Calculated properties

Within r²SCAN+rVV10, tetragonal Ti16N17 [I4/m] is found to have a volumetric mass density of 5.25 g/cm^3, an energy above the lowest-energy combination of other phases of 8 meV per atom, a cohesive energy of 6.84 eV per atom and a density of states at the Fermi level of 0.34 per eV per atom.

Within r2SCAN, orthorhombic Ca2Th2C5 [Pbam] is found to have a volumetric mass density of 6.42 g/cm^3, an energy above the lowest-energy combination of other phases of 121 meV per atom, a cohesive energy of 6.23 eV per atom and a density of states at the Fermi level of 0.49 per eV per atom.

A neutral oxygen vacancy in monoclinic ordered CaHf0.5Ti0.5O3 [P2_1/c] (under oxygen-rich conditions) was studied in r²SCAN+U, where its defect formation energy equals 6.15 eV.

Within r2SCAN, orthorhombic Mn3Pt5 [Cmmm] is found to have a volume of 14.8 Å3/atom.

SrLaY2NiBi3S [R3m] was studied in r²SCAN+rVV10, where its volume equals 28.6 Å3/atom.

Within r²SCAN+rVV10, hexagonal Pr2Si2C9 [P6/mmm] is found to have a volume of 12.8 Å3/atom.

Within DD-r²SCANH with spin-orbit coupling, CuMgInTe3 [Cm] is found to have a theoretical Eg of 1.38 eV.

Within r2SCAN, cubic Mo6RhGa [Pm-3] is found to have an enthalpy of formation of -0.08 eV per atom.

The (0001) surface of ZrSn(BO3)2 [R-3] was studied in r²SCAN+rVV10, where its E_vac − E_VBM equals 5.58 eV.

tetragonal SrRuGe3(001) surface [I4mm] was studied in r2SCAN, where its surface formation energy equals 1.08 J m⁻².

triclinic Y11Al23Ge2N36 [P1] was studied in an optimally tuned hybrid with spin-orbit coupling, where its theoretical Eg equals 2.54 eV.

Within a learned potential, on slabs that it relaxed and DFT didn't, orthorhombic barium platinate [Pbca] is found to have a weighted surface energy ⟨γ⟩ from the Wulff construction (slabs optimised with an ML potential, not with DFT) of 0.89 J m⁻², an area fraction of the dominant facet family in the Wulff shape (MLIP-relaxed slabs, no DFT relaxation) of 48 %, an equilibrium morphology flatness from MLFF-optimised slabs without DFT re-optimisation of 1.05, a Wulff shape elongation (MLIP-relaxed slabs, no DFT relaxation) of 2.94 and a sphericity Ψ of the Wulff construction from slabs optimized with a machine-learned interatomic potential and not with DFT of 0.81.